SiO2(101) (α-cristobalite, single SiOH: 4.9 nm⁻²), C atom (in C8H17CoN2; bonded to 3 H and C; C-C 1.50 Å) of the adsorbed product of the step O-H* + Co(iPr-amd)2 → O-Co(iPr-amd)* + HiPr-amd (iPr-amd = N,N'-diisopropylacetamidinato), coverage 0.61 per nm² by PBEsol ΔSCF on r2SCAN+rVV10 geometries (remark: not checked against measurements; the product may have lower forms) → C 1s CLS relative to C coordinated to 4 H in an isolated CH4 molecule 0.06 eV
the reaction IrCl(CO)3* → IrCl(CO)2* + CO* on Ir(111) precovered with 5.8 CH3 per nm², 1.03 nm² cell by rev-vdW-DF2 (remark: the saddle has no imaginary mode on a rigid slab; the layer rearranges into a higher form than its reference, and a lower one may exist) → length of the breaking Ir-C bond in the transition state 2.67 Å, q_ads(TS), net Bader charge -0.27 e, ZPE correction to the forward barrier -0.02 eV
bare (-111) surface of monoclinic ZrO2, C atom (bonded to 3 H and Si; one of 3 alike) of intact adsorbed SiMe3(OMe), coverage 0.75 per nm² by r2SCAN ΔSCF on r2SCAN+rVV10 geometries (remark: not checked against measurements; at best metastable, as a reacted form is lower) → C 1s BE shift, ref. C bonded to 3 H and Si in gaseous SiMe3(OMe) 0.26 eV, initial-state part of the C 1s shift (relative to C bonded to 3 H and Si in gaseous SiMe3(OMe)) 1.11 eV, final-state (screening) part of the C 1s shift (relative to C bonded to 3 H and Si in gaseous SiMe3(OMe)) -0.85 eV
3C-silicon carbide [F-43m, No. 216], complex of antisite carbon on the silicon sublattice and a nitrogen dopant on a carbon site, in its lowest form at each charge by HSE06 (remark: not checked against measurements) → (1+/0) charge transition level above the VBM 1.75 eV, d(E_T − E_V)/dp, +1/0 level 7 meV/GPa, pressure coefficient of E_C − ε(+1/0) -10 meV/GPa
alpha-Al2O3 [R-3c], interstitial N, charge +3, no free-carrier scattering, 1e20 defects/cm³ by r2SCAN + T-matrix and Boltzmann transport (remark: this method missed its lab check on dopants that give free carriers; the defect's scattering is probably a little low) → κ_L (⊥ c, 300 K) 27.9 W/(m·K), phonon thermal conductivity parallel to the c-axis at T = 300 K 29.4 W/(m·K)
amorphous Ga-Zn-O with Ga:Zn = 1:2, O atom (neighbours Ga at 1.78 Å (which has 3 O), Zn at 1.94 Å (4 O), Zn at 2.05 Å (4 O); 2.56 Å from the defect) at an O vacancy (charge +2; the missing O was bonded to 1 Ga and 2 Zn; nearest metals Zn at 2.1 Å, Zn at 2.1 Å, Ga at 2.5 Å, Zn at 2.9 Å and Zn at 3.3 Å) by LAK on r2SCAN geometries (remark: such values missed their lab check; a learned potential made the glass; includes a lasting rearrangement of the glass) → ¹⁷O quadrupole coupling constant (C_Q) 3.50 MHz, quadrupolar asymmetry parameter η_Q 0.49
beta-silicon nitride, complex of a germanium dopant on a silicon site and antisite silicon on the nitrogen sublattice, charge +2, Cs symmetry by r2SCAN → average Si–N bond length over 3 bonds to the defect Si 1.703 Å, total magnetic moment (spin contribution) 1 μ_B
Mo substituting for Al near the interface of amorphous Al2O3 on single-layer MoS2, 2.0 Å into the amorphous Al2O3 from interface 1, at a site bonded to 4 O by TASK (remark: one site in one model; the glass itself may hold the carrier; includes a wider rearrangement of the stack; the defect moves or rebonds away from this site; not converged with the cell's size; an unsure charge correction; the same calculation in HSE06 missed its lab check) → defect level (+3/+2) above the valence band edge of monolayer MoS2 0.41 eV